Calculated properties

CaInCl3 [R3m] by PBEsol (remark: doubtful) -> hole effective mass (harmonic mean over directions) 2.272 m_0
KNaZnCdSbAs [P3m1] by PET-OMAD-S (machine-learned potential) (remark: without LO-TO splitting) -> ω_max(Γ) 210 1/cm
Ag5S4Sb [C2/m] by r2SCAN -> shortest S–X distance (X in the first shell) 2.480 Å, first-shell S bond distance (max.) 2.897 Å
GaSH [Amm2] by HSEsol -> calculated electronic band gap 2.83 eV
AuCl3 (gold(III) chloride) [P2_1/c] by evGW0@r2SCAN -> calculated electronic band gap 3.53 eV
Hf2Nb2WC5 (hafnium niobium tungsten carbide) [R3m], biaxially strained by +1.6% in the (0001) plane by MACE-MPA-0 (machine-learned potential) -> total energy per atom referenced to zero strain 10.08 meV/atom, average in-plane normal stress (+ tensile, − compressive) 8.553 GPa
ZnTi4In5 intermetallic [P4/mmm] by r2SCAN -> crystallographic density Dx 7.218 g/cm³, average nearest-neighbour interatomic distance 2.985 Å, lattice constant a 2.998 Å, c 21.26 Å, mean distance between the titanium site and the 12 closest atoms 2.994 Å
ordered Sn2.5Si0.5C2 [Cm], 4 GPa by r2SCAN -> cell volume per atom 16.6 Å³/atom